First-principles data

Q: What does r²SCAN give for La₄Ru₃ (space group C2/m)?
A: The enthalpy of formation is -0.2 eV atom⁻¹.

Q: What does r²SCAN give for Sr2Pt4Ge3Si (space group P-4m2)?
A: The enthalpy of formation is -0.9 eV atom⁻¹.

Q: What does r²SCAN give for filled skutterudite CeFe₄Sb₁₂?
A: The enthalpy of formation is -0.1 eV atom⁻¹.

Task: estimate the r2SCAN+rVV10 result for SrAgScTe₃ (space group Pnma).
Answer: enthalpy of formation -1.3 eV atom⁻¹

Q: What does r²SCAN give for CaNiIn (space group Pnma)?
A: The enthalpy of formation is -0.3 eV atom⁻¹.

Q: What does r²SCAN give for ZrRu₂IrB (space group P4/mmm)?
A: The enthalpy of formation is -0.6 eV atom⁻¹.

Q: What does r²SCAN give for BaAu₂As₂ (space group C2/m)?
A: The enthalpy of formation is -0.6 eV atom⁻¹.

Task: estimate the r²SCAN result for Rb₂S₂O₃·H₂O (space group C2/m).
Answer: enthalpy of formation -1.5 eV atom⁻¹

Task: estimate the r²SCAN result for Fr₂Au₂Tl (space group C2/c).
Answer: enthalpy of formation -0.2 eV atom⁻¹

Task: estimate the r²SCAN result for Ca₂ZnSi (space group P2₁/m).
Answer: enthalpy of formation -0.5 eV atom⁻¹

Q: What does r²SCAN give for La₄SnSi (space group P2₁/m)?
A: The enthalpy of formation is -0.6 eV atom⁻¹.

Q: What does r²SCAN give for Li₄Yb₃Ge₂N₆ (space group C2/m)?
A: The enthalpy of formation is -0.8 eV atom⁻¹.

Task: estimate the r²SCAN result for Pd₁₂Au₆In (space group R3̄).
Answer: enthalpy of formation -0.2 eV atom⁻¹

Task: estimate the r2SCAN+rVV10 result for Rb₂KLaCl₆ (space group P2₁/c).
Answer: enthalpy of formation -2.5 eV atom⁻¹

Q: What does r²SCAN give for BaCu₈Mg₂V₆O₂₆ (space group Pm)?
A: The enthalpy of formation is -2.0 eV atom⁻¹.

Task: estimate the r2SCAN+rVV10 result for C₁₂H₁₃N₃O₆ (space group P2₁).
Answer: enthalpy of formation -0.3 eV atom⁻¹